At the r2SCAN level, a near-interface C dangling bond with three Si neighbours in SiO2 on the polar 4H-SiC surfaces (0.8 Å into the 4H-SiC from interface 2, the C face, (000-1), of 4H-SiC against SiO2, total charge +1, reaction: C-H + H in a bond of the channel → bare C + H2) (remark: one path at one site in one model; an end point may not be fully relaxed; more than one step, with one saddle converged; the path dips below its start; only H's modes are counted; the same calculation in HSE06 missed its lab check) shows a ZPE correction to E_a,fwd with ordinary hydrogen (protium) of -0.191 eV, a zero-point energy contribution to the forward reaction barrier for deuterium of -0.135 eV, a ZPE(transition state) − ZPE(final state) for hydrogen of 0.043 eV, a ZPVE correction to the reverse reaction barrier with D of 0.031 eV, a reaction-energy shift from zero-point motion for ¹H of -0.234 eV and a ΔE_ZPE (reaction, D) of -0.166 eV.